DFT results

Task: estimate the DFT (r2SCAN) result for Ca2Pd4CuGa3 in P-4m2.
Answer: density of states at the Fermi level 0.36 per eV per atom

Task: estimate the DFT (r2SCAN) result for Li₃HoBi₂S₆ in C2/m.
Answer: E_form -1.27 eV per atom

Q: What does r2SCAN+rVV10 give for Cs2HfCl8 in C2/m?
A: The average electron effective mass is 1.70 m0.

Q: What does DFT (r2SCAN) give for Lu2ZnO4 in Fd-3m?
A: The V/N is 13.4 Å³/atom.